Computed values

Compound; Symmetry; Functional; ρ0λ within the basal plane [10⁻¹⁶ Ω m²]; Product of resistivity and electron mean free path along the c direction [10⁻¹⁶ Ω m²]
tetragonal ordered Al0.25In0.75; I4/mmm, #139; DFT (PBEsol); 6.494; 6.789